DFT results

With r2SCAN+D3(BJ)-ATM, we obtain for the (110) facet of CaN2Si in #122 (9.2 Å thick) a γ_surf of 1.81 J m⁻².

With PBEsol, we obtain for the (100) facet of Ag5BrF4 in #87 (3.9 Å thick) a γ_surf of 0.37 J m⁻².

With BLYP, we obtain for the (100) facet of Pt2Rh5 in #139 (6.7 Å thick) (remark: doubtful: it includes the strain energy of another functional's geometry) a γ_surf of 1.67 J m⁻².

Calculations on the (11-20) surface of FeCo4Ni2 in R3m (3.7 Å film) with MACE-MPA-0 (machine-learned potential) yield a γ_surf of 2.44 J m⁻².

Calculations on the (001) facet of BaS3Te in #62 (11.0 Å thick) with HISS (remark: doubtful: it includes the strain energy of another functional's geometry) yield a γ_surf of 0.26 J m⁻².

Calculations on the (100) facet of Co2Si2Y in #139 (5.7 Å thick) with MACE-MPA-0 (machine-learned potential) yield a γ_surf of 1.99 J m⁻².

With optB88-vdW, we obtain for the (010) surface of Mn2Co3Al in Cmmm (11.9 Å film) (remark: doubtful: it includes the strain energy of another functional's geometry) a γ_surf of 2.97 J m⁻².

With PBEsol, we obtain for the (100) surface of Ga4AlSb5 in I-4 (14.5 Å film) a γ_surf of 0.69 J m⁻².